At the evGW@r2SCAN level, Au2HPSe4 [P1] shows a theoretical band gap of 2.82 eV.